Simulation summary

crystal	functional	net moment [μB/atom]
KTP-type KSnO(AsO₄)	r2SCAN meta-GGA	0.00